First-principles data

PuO2(SO4) (space group P-1); r2SCAN+rVV10 (remark: the magnetic order is undecided); total magnetic moment per atom 0.25 Bohr magnetons per atom
GePdS (space group Pca2_1); r²SCAN; total magnetic moment per atom 0.00 Bohr magnetons per atom
InSi2Tb6 (space group Immm); r²SCAN (remark: 4f moments left out); maximum on-site magnetic moment 0.05 μB; μ_0M_s 0.02 T; absolute DOS spin polarization at E_F 3 %
HgGaS2Cl (space group I-42d); r2SCAN+rVV10; density ρ 5.16 g cm⁻³; energy above the convex hull of competing phases 63 meV/atom; crystal binding energy relative to isolated atoms 2.92 eV/atom
In2O5V (space group Pna2_1); r2SCAN+U; K_0 185 GPa
Al2MgS4 (space group P-3m1); r2SCAN+rVV10; heat of formation -1.38 eV/atom
Sc2GeSe4 (space group Fd-3m); r2SCAN+rVV10; calculated E_g 0.82 eV
Be2GeP4Sn (space group I-4); r2SCAN+rVV10; modulus of rigidity (G) 62 GPa; E 150 GPa
HgPd5 (space group C2/m), (001) surface plane, slab: large; RPBE (remark: relaxed again to a volume 12% larger than its try's); energy of hydrogen adsorption with the revised Perdew–Burke–Ernzerhof (RPBE) functional -0.10 eV; energy of sulfur adsorption with the revised Perdew–Burke–Ernzerhof (RPBE) functional -0.26 eV; ΔE_H* − ΔE_S* (RPBE) 0.16 eV
O4SZn5 (space group I-4); r²SCAN; density ρ 5.39 g cm⁻³; energy above the convex hull of competing phases 50 meV/atom; crystal binding energy relative to isolated atoms 3.62 eV/atom
Bi17GdSSe18Te17 (space group P1); r2SCAN+rVV10; density ρ 7.17 g cm⁻³; energy above the convex hull of competing phases 67 meV/atom; crystal binding energy relative to isolated atoms 2.98 eV/atom
Dy6Ni16Si7 (space group Pmm2); r²SCAN; density ρ 8.21 g cm⁻³; energy above the convex hull of competing phases 107 meV/atom; electronic DOS g(E_F) 0.63 per eV per atom
Si6B15N14 (space group P-3); r²SCAN; density ρ 2.02 g cm⁻³; energy above the convex hull of competing phases 96 meV/atom; crystal binding energy relative to isolated atoms 6.38 eV/atom
Ti3WGe4Sb4 (space group P4mm); r²SCAN; modulus of rigidity (G) 86 GPa; E 208 GPa
Be4Se5Zn (space group I-4), (120) surface plane; r2SCAN+rVV10; ionization energy 6.20 eV
CuN24Ti36 (space group Pmmm), spin-restricted; r²SCAN; density ρ 5.10 g cm⁻³; crystal binding energy relative to isolated atoms 6.31 eV/atom; electronic DOS g(E_F) 0.473 per eV per atom